MnMo$_{2}$B$_{2}$ [P4/mbm] by r2SCAN -> net magnetic moment 0.00 μB/atom
SnK$_{2}$Te$_{3}$ [Cmce], (010) face by r2SCAN -> surface energy 0.20 J/m2
LiRuO3 [R3c] by r2SCAN -> density 5.39 g/cm³, energy above competing phases 12 meV/atom, cohesive energy 4.75 eV/atom
Au$_{3}$Ba$_{4}$Ra$_{2}$Sb$_{3}$ [P$\bar{3}$m1] by DD-r2SCANH with spin-orbit coupling -> excess of the least direct gap over the band gap by DD-r2SCANH 0.16 eV
ZrGa$_{2}$ZnN$_{4}$ [Pmn2$_{1}$], treated as non-magnetic by r2SCAN -> calculated least direct gap 3.08 eV
IrOsTi$_{3}$ [P4/mmm] by r2SCAN -> bulk modulus 217 GPa
MoAu$_{4}$O$_{4}$ [P2$_{1}$/c] by PET-MAD, harmonic, on a structure that the potential relaxed and DFT didn't -> lowest optical phonon at Γ (negative if imaginary) by a learned potential 13 cm⁻¹, highest phonon at Γ without the LO shift by a learned potential 872 cm⁻¹, lowest phonon among the waves that double the cell (negative if imaginary) by a learned potential 6 cm⁻¹, most imaginary phonon (negative, or 0 if there is none) by a learned potential 0 cm⁻¹, top of the phonon spectrum by a learned potential 872 cm⁻¹, mean phonon frequency by a learned potential 265 cm⁻¹
BiSb [C2/m] by r2SCAN+rVV10 -> net magnetic moment 0.00 μB/atom